Simulation summary

Pt2NiGe4 (space group R-3m) was studied in r2SCAN meta-GGA, where its formation energy per atom equals -0.29 eV/atom.
Within r2SCAN meta-GGA, Nb substituting for Co in TaCo2Al (space group Fm-3m) (1 in 16) is found to have a mean density of states in a window of roughly ±0.4 eV centred on EF of 0.299 states/eV per atom, a degree of spin polarisation around EF of 67.44 %, a total magnetization of the cell of 12 Bohr magnetons and a maximum local spin moment of 1.223 Bohr magnetons.
monoclinic ScAu8Ga2 (space group C2/m, No. 12) was studied in PET-OMat-S (machine-learned potential), where its formation energy per atom equals -0.31 eV/atom.
Within r2SCAN meta-GGA, a neutral Ti vacancy in TiPd6Bi (space group P4/mmm) (32-atom cell) (remark: doubtful: the average over energy may be far from the value at the Fermi level itself, and can even change the other way) is found to have a mean density of states in a window of roughly ±0.4 eV centred on EF of 0.479 states/eV per atom.
The Bi_S defect (4-fold site) in orthorhombic Fe2AgS3 (space group Cmce, No. 64) (1 in 12) was studied in r2SCAN+rVV10, where its mean density of states in a window of roughly ±0.4 eV centred on EF equals 0.397 states/eV per atom, its degree of spin polarisation around EF equals -28.18 %, its total magnetization of the cell equals 30.73 Bohr magnetons and its maximum local spin moment equals 3.554 Bohr magnetons.
Within GGA-PBEsol, monoclinic BeZnS2 (space group Cm, No. 8) (remark: doubtful: it relaxed to a cell whose proportions differ from the given one's by over 8%) is found to have a calculated Eg^dir of 3.186 eV.
Within DFT-LDA, a (100)-oriented tetragonal TiVW surface (space group P4/nmm, No. 129) (7.7 Å film) (remark: doubtful: it includes the strain energy of another functional's geometry) is found to have a surface formation energy of 2.93 J/m2.
Within TASK, tetragonal CaLa2Pt2 (space group P4/mbm, No. 127) is found to have a calculated band gap of 0.00 eV.